Simulation summary

a 6-atom Fe cluster on Si(111), with one CH3 on each top Si atom, lowest flat-lying form / r²SCAN+rVV10 (remark: may include a change of the surface itself; an atom lies within the surface; the lowest form lies wholly beneath the top layer; the flat form may be barely stable, or a saddle; its magnetic state differs between methods; the flat form isn't level) / shortest Fe-Fe bond length in the cluster: 2.39 Å / shortest adsorbate–Si(surface) distance: 2.25 Å / ms of the cluster (Hirshfeld, net): 10.9 μB / cluster–substrate binding energy excluding the relaxation of the detached cluster (positive = bound): 13.64 eV
cleavage of the Si–Si bond in the Si cluster model Si(SiH3)(OH)2-SiH3 by aqueous F⁻, no further explicit waters, etchant at 1 mol/L, associative path / LC-ωPBE-D3(BJ)/SMD//B3LYP-D4 (remark: this method missed its lab check; the change with temperature is unreliable; with so few waters the barrier may be far off) / log₁₀(k_TST/s⁻¹) per bond (80 °C, [etchant] = 1 M): 9.5
substitutional H on an O site (H_O) in low-density amorphous InGaZnO4 (4.75 g/cm³), charge 0, with H bonded to In at 1.79 Å, In at 2.16 Å, and 2.80 Å from the nearest O / r2SCAN (remark: a learned potential made the glass) / net Bader charge of H: -0.44 e
otherwise H-terminated Ge(001)-(2×1), reaction SiH3Cl(g) → SiH3* + Cl* (dissociative adsorption; SiH3 goes to the Ge atom and Cl to the Sn atom) at neighbouring atoms of two dimers in one row (bare Ge and bare Sn), 2.56 nm² cell / r²SCAN+rVV10 / ZPE correction to the activation barrier, relative to the adsorbed state: -0.03 eV / ZPE contribution to the saddle-point energy relative to the separated reactants: 0.00 eV / ZPE shift of the initial-state adsorption energy (before reaction): 0.03 eV / ZPE correction to the reaction energy, separated reactants → product: 0.01 eV
the reaction CCHCHCHO* + O* → CCHCHCO* + OH* on Pt(111) / RPBE//rev-vdW-DF2 / barrier height from the separately adsorbed reactants: 0.97 eV
R-type MoSi2N4 bilayer with AbBcBbA BcCaCcB stacking, at +4% biaxial strain, sites lettered from the bottom, anions in capitals / HSE06-D3(BJ) on r²SCAN+rVV10 geometries (remark: not checked against measurements) / electrostatic potential of the top vacuum region relative to the bottom one: 194.9 mV
θ-aluminum oxide, Ni(i) migration, path: the lowest for long-range travel along one line, charge 0 / HSE06 (remark: not checked against measurements) / diffusion barrier: 0.48 eV / migration volume (positive if pressure raises the barrier): -0.9 Å³ / dE_m/dε for in-plane biaxial strain, (001) plane (ε > 0 in tension): 35 meV/% / strain derivative of the migration barrier for uniaxial stress along [100] (tensile strain positive): -4 meV/%
near-interface oxygen vacancy in a-ZrO2/a-SiO2, 2.7 Å into the amorphous SiO2 from interface 2, at a site bonded to 2 Si / HISS (remark: one site in one model; not converged with the cell's size; the same calculation in HSE06 missed its lab check) / trap energy ET − EV for the +2/0 transition, with respect to the a-ZrO2 valence band: 3.57 eV